DFT results

clean RuAl(110) slab, surface Al atom (bonded to 6 Ru and 2 Al, and to O of the adsorbate; level with the adsorbate-free surface's top heavy atom) beside reacted MoO2Cl2 (split into Cl2MoO (on Al and Ru) and O (on Al and Ru)), coverage 1.00 per nm²
functional: RPBE ΔSCF on r²SCAN+rVV10 geometries
remark: its lab check passed, but had no case like this; other products may be lower
Al 2p3/2 relative binding energy (substrate line set to zero): 0.43 eV

clean (0001) surface of cobalt, surface Co atom (bonded to H and 9 Co; level with the adsorbate-free surface's top heavy atom; one of 2 alike) beside reacted PH3 (split into PH2 (on Co) and H (on Co)), coverage 1.19 per nm²
functional: RPBE ΔSCF on r²SCAN+rVV10 geometries
remark: its lab check passed, but had no case like this; other products may be lower; about the mean of a spin-split line
Co 2p3/2 relative binding energy (substrate line set to zero): -0.13 eV

a single Ir adatom at a B step (with a triangular microfacet), with Ag in every second site of its edge, of Ir(111)
functional: transition-state theory on RPBE with r²SCAN+rVV10's prefactor
remark: the same calculation in r2SCAN+rVV10 missed its lab check on barriers; the adatom is metastable, as it's lower once it enters or rearranges the surface; the added element's arrangement is assumed
per-path rate constant for hopping along the foot of the step at 25 °C: 4200 s⁻¹
per-path rate constant for hopping along the foot of the step at 100 °C: 230000 s⁻¹
per-path rate constant for hopping along the foot of the step at 250 °C: 2.2e+07 s⁻¹
per-path rate constant for hopping along the foot of the step at 400 °C: 2.7e+08 s⁻¹

AlCl3 on clean monoclinic ZrO2(-111), coverage 0.75 per nm², intact
functional: r²SCAN+rVV10
remark: at best metastable, as a reacted form is lower in r2SCAN+rVV10
surface preparation energy (distortion to the adsorption geometry): 0.80 eV
distortion energy of the adsorbate, E_dist,ads: 0.92 eV
adsorbate-slab interaction energy, excluding deformation energies: -5.22 eV
nonlocal dispersion component of E_ads: -0.40 eV
change in zero-point energy upon adsorption: 0.04 eV
maximum harmonic frequency of the adsorbate: 806 1/cm

clean Si0.75Ge0.25(001)-2×1, band of the Si-H stretch of SiH3 bonded to Si (one mode per cell) at the reacting site after the step SiH4(g) → SiH3* + H* (at the two atoms of one dimer (bare Si and bare Si)), 2.4 nm² cell
functional: rev-vdW-DF2
remark: the product may have lower forms
mean bond distance of the stretching bonds: 1.497 Å

the reaction Al(CH3CH(CH2)CH3)* + H* → Al* + CH3CH(CH3)CH3* on Al/Rh-terminated RhAl(110)
functional: r²SCAN+rVV10//rev-vdW-DF2
remark: the same calculation in rev-vdW-DF2 missed its lab check
activation energy relative to the separately adsorbed reactants: 1.79 eV

Rh (Fm-3m), O_i, most stable site, O next to 4 Rh, O taken from H2O with release of H2
functional: RPBE on rescaled r²SCAN geometries
remark: the same calculation in r2SCAN missed its lab check on heats of solution
solution energy E_sol excluding zero-point energy: 3.79 eV
ΔE_sol (with r2SCAN ZPE correction): 3.61 eV

W2N (I4_1/amd), random distribution of Al on the W sublattice, 6.2 per 100 lattice sites, or 9% of the W sites, atoms at rest, averaged over directions
functional: LDA + Kubo-Greenwood on PBEsol geometries
remark: not checked against measurements
residual (zero-temperature) resistivity: 93.6 μΩ-cm
specific residual resistivity of the defects ρ_0/c: 15 μΩ cm per % of sites

antipolar orthorhombic (Pbca) HfO2 with Mg on 9.38% of the cation sites and compensating vacancies on 4.69% of the O sites, stress-free, one quasi-random Hf29Mg3O61 cell
functional: HSE06 on r²SCAN+rVV10 geometries
remark: not checked against measurements
HOMO energy relative to the polar Pca2_1 phase, anion-aligned: -0.21 eV
ΔE_C relative to the polar Pca21 phase (aligned at the anions): 0.33 eV

L12 ZrIr3 (Pm-3m), r2SCAN structure
functional: LAK + Boltzmann transport with a constant mean free path
remark: not checked against measurements
orbital MR (B ⊥ I, Bλ = 100 T nm, three-axis average): 0.76 %
orbital MR (B ⊥ I, Bλ = 1000 T nm, three-axis average): 26 %
orbital contribution to the longitudinal magnetoresistance at Bλ = 100 T nm, averaged over x, y and z: 0.36 %
orbital contribution to the longitudinal magnetoresistance at Bλ = 1000 T nm, averaged over x, y and z: 7.0 %

Si(100)-(2×1), with one H on each dimer atom, full inhibitor layer of ethanol (bound by EtOH → C2H5O* + H*, opening a bond of the surface), 1.18 nm² cell, 3.4 molecules per nm²
functional: r²SCAN+rVV10
remark: this layer may not form
widest pinhole diameter upon removal of the most weakly adsorbed molecule: 4.4 Å
fractional surface coverage by the molecules' van der Waals spheres: 0.64
D_max of the openings in the layer: 3.0 Å
average adsorbate height above the surface (to the top atom of each molecule): 4.4 Å

H_O (one H on an O site) in amorphous In-Ga-Zn oxide with In:Ga:Zn = 2:3:1, charge 0, with H bonded to Ga at 1.82 Å, In at 1.87 Å, and 2.50 Å from the nearest O
functional: r²SCAN
remark: a learned potential made the glass
QTAIM charge of H: -0.45 e

single gas-phase pair of neutral La and Au atoms, lowest electronic state found, the interaction energy over the bare nuclei's repulsion
functional: scalar-relativistic r²SCAN
remark: not checked against measurements; r2SCAN's free La atom has a configuration that isn't the lowest in CCSD(T)
Coulomb screening function at an internuclear distance of 1.2 Å: 0.00247
Coulomb screening function at an internuclear distance of 1.3 Å: 0.00169
Coulomb screening function at an internuclear distance of 1.4 Å: 0.00115
Coulomb screening function at an internuclear distance of 1.5 Å: 0.000777
Coulomb screening function at an internuclear distance of 1.6 Å: 0.000511
Coulomb screening function at an internuclear distance of 1.8 Å: 0.000191

Ga2O3 in the amorphous phase, O atom (bonded to 3 Ga; 3.30 Å from the defect) at an O vacancy holding two H (charge 0; as two H on metals; the missing O was bonded to 3 Ga; nearest metals Ga at 1.6 Å, Ga at 1.8 Å, Ga at 2.7 Å, Ga at 2.8 Å and Ga at 3.4 Å)
functional: r²SCAN
remark: such values missed their lab check; a learned potential made the glass
NQCC C_Q for ¹⁷O: 5.97 MHz
asymmetry parameter of the nuclear quadrupole interaction: 0.35

amorphous In-Ga-Zn oxide (In:Ga:Zn = 1:1:4), Zn atom (neighbours O at 1.93, 1.95 and 1.99 Å; nearest metal Zn at 2.89 Å; 1.93 Å from the defect) at an O vacancy (charge +1; the missing O was bonded to 4 Zn; nearest metals Zn at 1.8 Å, Zn at 1.9 Å, Zn at 2.0 Å, Zn at 2.3 Å and Ga at 3.5 Å)
functional: LAK on r²SCAN geometries
remark: not checked against measurements; a learned potential made the glass; the isotropic part lacks core polarization; this form is never the stable one in HSE06
isotropic value of the ⁶⁷Zn hyperfine A tensor: 82.0 MHz
smallest-magnitude ⁶⁷Zn A-tensor principal component: 73.0 MHz
⁶⁷Zn hyperfine tensor eigenvalue of second-largest magnitude: 76.0 MHz
⁶⁷Zn hyperfine coupling A_zz (largest-magnitude principal value): 97.0 MHz

amorphous 5:1:6 indium-gallium-zinc oxide, O atom (bonded to 2 In and 1 Zn; to 3 In and 1 Zn without the defect; 2.76 Å from the defect) at an O vacancy holding one H (charge -1; as H on metal; the missing O was bonded to 1 In, 1 Ga and 1 Zn; nearest metals In at 1.7 Å, In at 2.0 Å, In at 2.3 Å, Zn at 2.3 Å and Zn at 3.7 Å)
functional: r²SCAN
remark: not checked against measurements; a learned potential made the glass; the structure isn't a minimum in HSE06; metals trap two of the electrons, and in HSE06 such forms are almost never as stable as charge +1; without the cell's charged background, about 0.2 eV higher per unit of positive charge; with the core hole its sign may differ
initial-state contribution to the O 1s binding energy shift from the average over O atoms in the defect-free film: -0.50 eV
initial-state O 1s core-level shift (CLS) from the same atom's binding energy in the pristine structure: -0.03 eV